formula	space group	functional	result
LiYb2OsO6	P21/c	r2SCAN shifted to the HSE06 gap	theoretical absorption onset relative to the band gap 0.15 eV; E_onset (direct absorption, α = 10/μm) 2.61 eV; optical absorption coefficient for vertical transitions at a wavelength of 589 nm 0.00 per μm; ideal solar cell efficiency for a 0.5 μm thick absorber with direct absorption only 9.5 %
LaNiRhSbAs	No. 129	r2SCAN	occupation n_5d per La atom 2.3; DOS-weighted average of E − EF over occupied La 5d states -3.03 eV; occupation n_4f per La atom 0.2; DOS-weighted average of E − EF over occupied La 4f states -2.06 eV; occupation n_3d per Ni atom 8.9; DOS-weighted average of E − EF over occupied Ni 3d states -2.26 eV